Computed values

Formula  Case  Theory  Remark  Binding energy (positive if bound) relative to 3 separate atoms of interstitial H 5.5 Å into the Si (Fermi level at the VBM of Si) [eV]  Binding energy (positive if bound) relative to 3 separate atoms of interstitial H 5.5 Å into the Si (Fermi level at mid-gap of Si) [eV]
3H-decorated Si vacancy near the Si₄O₅N₂/Si(001) interface  3.4 Å into the Si from interface 1  r²SCAN  one site in one model; a nearby site is lower; a lower state of another sort isn't counted; a broken-symmetry spin state; not checked against measurements  5.31  6.44